{"compound": "BaCaCuAl", "space_group": "R3m", "system": "neutral Cu monovacancy (V(Cu)), 28-site supercell", "method": "HSE06", "average DOS within approximately ±0.4 eV of the Fermi level [states/eV per atom]": 0.772}
{"compound": "Ca3ZnO", "space_group": "R-3m", "system": "N incorporated on the O sublattice (N(O)), substitution level 1/7", "method": "r2SCAN", "average DOS within approximately ±0.4 eV of the Fermi level [states/eV per atom]": 0.542}
{"compound": "SrAuSi", "space_group": "P-6m2", "system": "Ga incorporated on the Si sublattice (Ga(Si)), substitution level 1/8", "method": "HSE12s", "average DOS within approximately ±0.4 eV of the Fermi level [states/eV per atom]": 0.471}
{"compound": "Pd7Au6Sn3", "space_group": "P4/mmm", "method": "TASK", "average DOS within approximately ±0.4 eV of the Fermi level [states/eV per atom]": 0.329}
{"compound": "Y3PdCu2", "space_group": "P4/mmm", "system": "neutral Y monovacancy (V(Y)) (next to 4 Cu and 4 Pd), 24-site supercell", "method": "HSE06", "average DOS within approximately ±0.4 eV of the Fermi level [states/eV per atom]": 0.590}
{"compound": "BaLaTi2O5", "space_group": "P4/mmm", "system": "Hf incorporated on the Ba sublattice (Hf(Ba)), substitution level 1/4", "method": "HSE06", "average DOS within approximately ±0.4 eV of the Fermi level [states/eV per atom]": 0.324}
{"compound": "BaSrZn6In", "space_group": "P3m1", "method": "LDA", "average DOS within approximately ±0.4 eV of the Fermi level [states/eV per atom]": 0.495}
{"compound": "HfZr6C2N5", "space_group": "Imm2", "system": "O incorporated on the N sublattice (O(N)) (site 4 of 5), substitution level 1/10", "method": "PBEsol", "average DOS within approximately ±0.4 eV of the Fermi level [states/eV per atom]": 0.274}
{"compound": "Pt9Zn2Sn", "space_group": "P4/mmm", "method": "PBEsol", "average DOS within approximately ±0.4 eV of the Fermi level [states/eV per atom]": 0.691}
{"compound": "Pt2Se3Te", "space_group": "Pm", "system": "Br substituting for Te, 1 in 4", "method": "r2SCAN", "average DOS within approximately ±0.4 eV of the Fermi level [states/eV per atom]": 0.327}
{"compound": "Sr2Zn2InGa5", "space_group": "C2", "method": "r2SCAN+SOC", "average DOS within approximately ±0.4 eV of the Fermi level [states/eV per atom]": 0.304, "ΔH_mix relative to SrZnIn3 (I4mm) and SrZnGa3 (I4mm) [meV/atom]": 9.277}
{"compound": "Ti3Pt", "space_group": "Pm-3n", "system": "V substituting for Pt, 1 in 8", "method": "r2SCAN+SOC", "average DOS within approximately ±0.4 eV of the Fermi level [states/eV per atom]": 1.231}
{"compound": "YPtGa4", "space_group": "P2_1/m", "system": "neutral Y antisite on the Ga site (Y(Ga)) (5-fold site), 24-site supercell", "method": "HSE06", "average DOS within approximately ±0.4 eV of the Fermi level [states/eV per atom]": 0.254}
{"compound": "NbCo4Cu", "space_group": "F-43m", "method": "HSE06", "average DOS within approximately ±0.4 eV of the Fermi level [states/eV per atom]": 0.551, "spin polarization P close to the Fermi level [%]": -40.77, "largest atomic spin magnetic moment [μ_B]": 2.013}
{"compound": "Yb2Pd2In", "space_group": "P4/mbm", "system": "Mg incorporated on the In sublattice (Mg(In)), substitution level 1/6", "method": "PBEsol", "remark": "doubtful", "average DOS within approximately ±0.4 eV of the Fermi level [states/eV per atom]": 0.362}
{"compound": "W3Ge", "space_group": "Pm-3n", "system": "neutral Ge antisite on the W site (Ge(W)), 32-site supercell", "method": "PBEsol", "average DOS within approximately ±0.4 eV of the Fermi level [states/eV per atom]": 0.471}
{"compound": "ZnGeH6", "space_group": "R-3", "system": "Sb substituting for Zn, 1 in 4", "method": "SCAN", "average DOS within approximately ±0.4 eV of the Fermi level [states/eV per atom]": 0.114}
{"compound": "Sc4SiSe3", "space_group": "I4/mmm", "system": "neutral Si antisite on the Se site (Si(Se)) (site 2 of 2), 32-site supercell", "method": "HSE06", "average DOS within approximately ±0.4 eV of the Fermi level [states/eV per atom]": 0.279}
{"compound": "TaSn3SSe7", "space_group": "Pm", "method": "rVV10", "average DOS within approximately ±0.4 eV of the Fermi level [states/eV per atom]": 0.251}
{"compound": "MgScPt4Si2", "space_group": "Amm2", "system": "Pd incorporated on the Pt sublattice (Pd(Pt)) (site 2 of 2), substitution level 1/12", "method": "HSE06", "average DOS within approximately ±0.4 eV of the Fermi level [states/eV per atom]": 0.234}
{"compound": "AlB2-type ScZn2", "system": "neutral Sc monovacancy (V(Sc)), 36-site supercell", "method": "HSE06", "average DOS within approximately ±0.4 eV of the Fermi level [states/eV per atom]": 0.468}
{"compound": "γ-titanium aluminide", "space_group": "P4/mmm", "method": "HSE06", "average DOS within approximately ±0.4 eV of the Fermi level [states/eV per atom]": 0.605}
{"compound": "Ti4BiN2S", "space_group": "P-6m2", "system": "Sn substituting for Ti (site 1 of 2), 1 in 16", "method": "r2SCAN-L", "average DOS within approximately ±0.4 eV of the Fermi level [states/eV per atom]": 0.546}
{"compound": "Nb2Cr3Co", "space_group": "R-3m", "method": "HSE06", "average DOS within approximately ±0.4 eV of the Fermi level [states/eV per atom]": 0.816}
{"compound": "BaMg2AgZn", "space_group": "I4mm", "system": "Cd substituting for Ag, 1 in 9", "method": "r2SCAN+SOC", "average DOS within approximately ±0.4 eV of the Fermi level [states/eV per atom]": 0.638}
{"compound": "HfZr2Ru9C3", "space_group": "P-3m1", "method": "r2SCAN", "average DOS within approximately ±0.4 eV of the Fermi level [states/eV per atom]": 0.306, "ΔH_mix relative to HfRu3C (Pm-3m) and ZrRu3C (Pm-3m) [meV/atom]": 0.461}
{"compound": "InSnSb", "space_group": "P3m1", "system": "Ga incorporated on the Sn sublattice (Ga(Sn)), Ga doping level: 16.7%", "method": "r2SCAN", "average DOS within approximately ±0.4 eV of the Fermi level [states/eV per atom]": 0.360}
{"compound": "Mg2YPt9", "space_group": "P4/mmm", "system": "In incorporated on the Mg sublattice (In(Mg)), substitution level 1/4", "method": "TM", "average DOS within approximately ±0.4 eV of the Fermi level [states/eV per atom]": 0.736}
{"compound": "iridium monoboride", "space_group": "P6_3/mmc", "method": "PBEsol", "average DOS within approximately ±0.4 eV of the Fermi level [states/eV per atom]": 0.148}
{"compound": "Au5Al2", "space_group": "P-1", "system": "Zn substituting for Al, 1 in 8", "method": "vdW-DF", "average DOS within approximately ±0.4 eV of the Fermi level [states/eV per atom]": 0.281}
{"compound": "SrPtAl2Si", "space_group": "I4mm", "method": "SG4", "average DOS within approximately ±0.4 eV of the Fermi level [states/eV per atom]": 0.355}
{"compound": "Sn5Se5S", "space_group": "C2/m", "method": "HSE06", "average DOS within approximately ±0.4 eV of the Fermi level [states/eV per atom]": 0.336}